[DFT (r2SCAN)] rhombohedral TiW3C4 (R3m, #160): bulk modulus K = 364 GPa
[hybrid DFT (HSE06)] Cu2ZnTiS4 (P-42m): average volume per atom = 19 A^3/atom
[r2SCAN+rVV10] monoclinic PbLa3Sb4Se4S8 (Pm, #6): magnetic moment = 0.0 Bohr magnetons per atom
[DFT (LDA)] Ni8P (Cmmm), (001) surface: surface energy σ = 2.5 J/m2
[DFT (r2SCAN)] monoclinic TmZrGa4 (C2/m, #12), (10-1) face: electron work function = 4.4 eV
[DFT (r2SCAN)] Bi2Si4O11 (P1): average volume per atom = 18 A^3/atom
[r2SCAN+rVV10] rhombohedral HgSnF6 (R-3, #148): average volume per atom = 15 A^3/atom
[DFT (r2SCAN)] trigonal Ba3Ni17Ga10 (P-3m1, #164) (remark: the magnetic order is undecided): magnetic moment = 0.0 Bohr magnetons per atom
[DFT (r2SCAN)] orthorhombic LaNiGa7 (Cmcm, #63): heat of formation = -0.4 eV per atom
[DFT (r2SCAN)] monoclinic ZrO2 (C2/m, #12): calculated density = 4.59 g cm⁻³, formation energy ΔEcp relative to the most competing phases = 91 meV per atom, energy of cohesion = 7.44 eV per atom [experiment: ZrO2 (monoclinic, P21/c): cohesive energy = 7.562 eV per atom (0 K); ZrO2 (phase not stated): density = 6.1 g/cm³ (ceramic, hot isostatically pressed)]
[hybrid DFT (HSE06)] trigonal SnS2 (P-3c1, #165): calculated minimum direct energy gap = 2.42 eV [experiment: SnS2 (CdI2 type, P-3m1): smallest direct gap = 2.88 eV (single crystal, forbidden direct transitions, optical absorption)]
[DFT (r2SCAN)] monoclinic Pt2Zn (P2/m, #10), (10-1) face: surface energy σ = 1.6 J/m2
[r2SCAN+U] orthorhombic Mn2Ti3SnO12 (Cmmm, #65): calculated density = 5.04 g cm⁻³, formation energy ΔEcp relative to the most competing phases = 28 meV per atom
[DFT (r2SCAN)] trigonal Co3Ni2AuTe2 (P3m1, #156): calculated density = 8.69 g cm⁻³, formation energy ΔEcp relative to the most competing phases = 159 meV per atom, energy of cohesion = 3.87 eV per atom, density of states at the Fermi level = 0.69 per eV per atom
[r2SCAN+rVV10] monoclinic ordered CuAlTe1.5S0.5 (C2, #5): heat of formation = -0.5 eV per atom
[DFT (r2SCAN)] cubic TaNiIn (F-43m, #216): shear elastic modulus = 84 GPa, elastic modulus = 214 GPa